DFT results

LaMnAs2 (I4/mmm, #139)
functional: r²SCAN
resistivity × MFP, worst axis: 74.4 ×10⁻¹⁶ Ω m²

Tl2CdPuSe4 (P2/m, #10)
functional: r2SCAN+rVV10
average volume per atom: 27.7 A^3/atom

Mg6NiCu5 (Immm, #71)
functional: r²SCAN
Bader partial charge averaged over Mg sites: 1.55 e
Bader partial charge averaged over Ni sites: -1.79 e
Bader partial charge averaged over Cu sites: -1.51 e

CaMg4Pd2 (P42/mnm)
functional: r²SCAN
Ca 3d partial density of states at the Fermi level per eV per Ca atom: 0.47
Pd 4d partial density of states at the Fermi level per eV per Pd atom: 0.11

MgHf4Se8 (C2/m, #12)
functional: r²SCAN
electron occupation of the 5d subshell per hafnium atom: 2.8
electron occupation of the 4p subshell per selenium atom: 4.6
DOS-weighted average of E − E_F over occupied Se 4p states: -4.02 eV

CuAuGa (I4mm, #107)
functional: r²SCAN
density of states at the Fermi energy including spin-orbit interaction: 0.26 per eV per atom

KCuGa2Cl8 (P-3, #147)
functional: r2SCAN+rVV10 shifted to the HSE06 gap
direct absorption onset at α = 1 μm⁻¹: 4.10 eV
theoretical energy difference ΔE (absorption onset minus band gap): 0.48 eV
direct absorption onset at α = 10 μm⁻¹: 4.50 eV
direct optical absorption coefficient α at λ = 589 nm: 0.00 per μm
ideal solar cell efficiency for a 0.5 μm thick absorber with direct absorption only: 0.1 %

InTiVF6 (C2/c, #15)
functional: r2SCAN+U
Ti NQCC (absolute value): 48.1 MHz
highest nuclear quadrupole resonance frequency of titanium: 10.2 MHz
electric field gradient V_zz at V: 1.28 ×10²¹ V/m²
EFG asymmetry parameter η at the V site: 0.21
V NQCC (absolute value): 1.60 MHz
highest nuclear quadrupole resonance frequency of vanadium: 0.342 MHz